DFT results

Calculations on Ir2TeSeF2 in No. 156 (P3m1 site ordering, fraction of unlike pairs = 50%) with DFT (LDA) yield a calculated bandgap energy of 0.6 eV. Calculations on Sc4P2SbAsO16 in No. 71 (-1.2% uniaxial deformation along [010]) with DFT-PBEsol yield a calculated bandgap energy of 0.8 eV. Calculations on MgSnO2 in No. 74 with evGW0@r2SCAN yield a calculated bandgap energy of 3.1 eV. Calculations on Cd4Sn2S3Te3 in No. 156 with r2SCAN+rVV10 yield a calculated bandgap energy of 0.0 eV. With hybrid DFT (HSE06), we obtain for Sr4In2Zn6Sn3Ge5 in No. 42 (-1.5% (001) biaxial strain) a calculated bandgap energy of 0.0 eV. With hybrid DFT (HSE06), we obtain for LuScB2O6 in No. 148 a calculated bandgap energy of 6.6 eV. Calculations on 1T-tin diselenide ((10-10) in-plane biaxial strain of +1.5%, no out-of-plane cell relaxation) with LDA (VWN) yield a calculated bandgap energy of 0.6 eV. In the lab, unstrained SnSe2 (trigonal, P-3m1) shows a band gap of 0.97 eV (indirect). Calculations on Sr3ZnTaNbO9 in No. 156 with GW (G0W0 from r2SCAN) yield a calculated bandgap energy of 4.9 eV. Calculations on RbMg2Zn2As3 in P-4m2 with PBE0 yield a calculated bandgap energy of 2.2 eV. With DFT-PBEsol, we obtain for Al2SbAs in No. 187 a calculated bandgap energy of 0.0 eV. With hybrid DFT (HSE06), we obtain for Al8SiCN4S2 in No. 38 (-1.5% uniaxial deformation along [100]) a calculated bandgap energy of 0.0 eV. With DFT (r2SCAN), we obtain for TaPd2Cu in P4/mmm a calculated bandgap energy of 0.0 eV. Calculations on Lu2Se3 in R-3 with hybrid DFT (HSE06) yield a calculated bandgap energy of 2.6 eV. Calculations on lithium bifluoride in No. 166 with hybrid DFT (HSE06) yield a calculated bandgap energy of 10.6 eV. Calculations on CoPt6Sn in No. 123 (+2% (001) biaxial strain) with hybrid DFT (HSE06) yield a calculated bandgap energy of 0.0 eV. Calculations on rock salt barium sulfide (+2.4% (111) biaxial strain) with DFT-PBEsol yield a calculated bandgap energy of 2.0 eV. Experiment gives unstrained BaS (NaCl type, Fm-3m) a band gap of 3.81 eV (single crystal, 2 K, indirect, X conduction band to Gamma valence band).